Simulation summary

compound	symmetry	method	result
trigonal PdNi5 intermetallic	P-3m1	HSE06	density of states within about 0.2 eV of the Fermi energy 0.319 states/eV per atom; near-EF spin polarization -27.45 %; maximum atom-resolved spin moment 1.105 Bohr magnetons
tetragonal hafnium tantalum germanide (HfTa2Ge2)	P4/mbm	PBEsol	density of states within about 0.2 eV of the Fermi energy 0.259 states/eV per atom; Voigt–Reuss–Hill shear modulus 108.1 GPa; Hill-averaged Young's modulus 271.6 GPa; elastic constant C11 333.1 GPa; elastic constant C12 96.04 GPa; elastic constant C13 130.6 GPa